Formula & Symmetry & Theory & Result \\
\hline
Pd8Re & I4/mmm, tetragonal & r2SCAN & crystal density 12.94 g/cm³; average nearest-neighbor distance ⟨d_NN⟩ 2.682 Å; a-axis lattice constant 8.254 Å; lattice parameter c 3.909 Å; avg. NN distance at the Pd site (12 neighbors) 2.762 Å \\
MgNV3 & Pm-3m, cubic & r2SCAN & crystal density 5.034 g/cm³; average nearest-neighbor distance ⟨d_NN⟩ 2.155 Å; a-axis lattice constant 3.980 Å; avg. NN distance at the V site (2 neighbors) 1.990 Å \\